Within GGA-PBEsol, R-Nb$_2$O$_5$(110) (3.7 Å slab) is found to have a specific surface energy of 0.60 J/m².
Bi replacing Hf in Mn$_2$HfTiO$_6$ (space group #146) (1/4 substitution) was studied in GGA-PBEsol, where its calculated max. energy gap near E$_F$ equals 0.423 eV and its calculated gap between the highest occupied and lowest unoccupied levels equals 0.000 eV.